First-principles data

crystal & space group & case & method & result \\
\hline
monoclinic RuKO3 & P21/c, no. 14 & +1% equibiaxial strain in (001) & r2SCAN & volume 19.5 Å³/atom \\
monoclinic CuAg2FrS2 & C2/m, no. 12 & - & PBEsol & volume 29.7 Å³/atom \\
monoclinic C7H7NO2Te4 & P21/c, no. 14 & - & r2SCAN+D3(BJ) & hole mass (harmonic mean over directions) 1.409 m_e \\
orthorhombic In4CuMnSc2 & Amm2, no. 38 & - & PBEsol+DMFT & largest lasting moment of a d shell in the paramagnet 2.852 μB; largest instantaneous moment of a d shell 3.155 μB \\